## Fm-3m ZrN(100) on Pm-3m YPd3(100)
r2SCAN+rVV10 results
interfacial work of separation: 2.78 J m⁻²
shortest film–substrate distance: 2.26 Å
contact potential difference (CPD): -2.63 eV

## TiAl(101)/Hf-terminated SrHfO3(101) (orthorhombic perovskite structure) interface
r2SCAN+rVV10 with HSE06 band edges results
barrier height ΦBn: 1.78 eV